Calculated properties

When a surface Zn atom (bonded to 2 O, and to Ru of the adsorbate; 0.9 Å below the adsorbate-free surface's top heavy atom) beside intact adsorbed Ru(EtCp)2 on bare a-InGaZnO4 surface (adsorption density 0.86 nm⁻²) is calculated with r2SCAN+rVV10 (remark: one small patch, and a learned potential made the glass; a bond of the surface opens), the length of the shortest zinc–oxygen bond is 1.88 Å, the d_max(Zn–O) is 1.91 Å and the r(Zn_surf–Ru_ads) is 2.52 Å.